Within r2SCAN + spin-orbit coupling + a Boltzmann size-effect model, hexagonal strontium nickel germanide (SrNi3Ge2) [P6_3/mmc] (averaged over orientations, single crystal with fully diffuse surfaces) (remark: not checked against measurements; its bulk resistivity comes from a calculation that missed its lab check) is found to have a thin-film resistivity at 295 K (5 nm thick) of 143 μΩ cm, a thin-film resistivity at 295 K (10 nm thick) of 108 μΩ cm, a thin-film resistivity at 295 K (20 nm thick) of 89.6 μΩ cm and a thin-film resistivity at 295 K (50 nm thick) of 78.3 μΩ cm.